Simulation summary

With DFT (r2SCAN), we obtain for CsMg3CdSb3 (space group Pmm2, no. 25) a m_h* (harmonic average over directions) of 0.326 m_0, a Hill shear modulus of 15.10 GPa, a Hill-averaged Young's modulus of 37.46 GPa, a Poisson's ratio from the Hill-averaged bulk and shear moduli of 0.241 and a v_L (polycrystal) of 3.177 km/s. Calculations on SrZrO3 (strontium zirconium trioxide) (space group Pnma, no. 62) (+3% equibiaxial strain in (100), other strain components zero) with hybrid DFT (HSE06) (remark: doubtful) yield a m_h* (harmonic average over directions) of 5.517 m_0. Calculations on Ga5H9 (space group I4mm, no. 107) with r²SCAN+D3(BJ) yield a m_h* (harmonic average over directions) of 0.864 m_0 and a median energy of optical transitions of 5.682 eV. With DFT (PBEsol), we obtain for ordered Ga0.2Al0.8P0.2As0.8 (space group R3m, no. 160) a m_h* (harmonic average over directions) of 0.218 m_0. With TASK, we obtain for C6H6S6 (space group P21/c, no. 14) (pressure: 1.5 GPa) a m_h* (harmonic average over directions) of 4.407 m_0. Calculations on SrGaTaO5 (space group C2/c, no. 15) with DFT (r2SCAN) yield a m_h* (harmonic average over directions) of 2.568 m_0. Calculations on C22F14 (tetradecafluoropentacene) (space group P21/c, no. 14) ((010) plane strained biaxially by -1%) with r²SCAN+D3(BJ) yield a m_h* (harmonic average over directions) of 2.157 m_0. Calculations on RbAlBiH (space group R3m, no. 160) with MS2 (remark: doubtful) yield a m_h* (harmonic average over directions) of 0.159 m_0.